Computed values

vdW-DF3-opt1 run on Mo3SiGe5 [C2] finished: energy of mixing from MoSi2 and MoGe2 in the P6222 structure = 13.38 meV/atom